With PBE, we obtain for PbAs<sub>2</sub>S<sub>4</sub> (space group Pnma) (at p = 8 GPa) a m<sub>e</sub>* of 0.27 mₑ.
Calculations on PbCaZr2O6 (space group I-42m) with PBEsol (remark: doubtful) yield a m<sub>e</sub>* of 0.50 mₑ.